Computed values

* monoclinic Tl2HfS3 (#11): HSE calculated band gap 1.40 eV
* tetragonal CsO2 (#139): r²SCAN D_calc 3.95 g/cm³, cohesion energy 3.05 eV/atom [experimental value: density = 3.8 g/cm³ (tetragonal, X-ray density, powder X-ray diffraction)]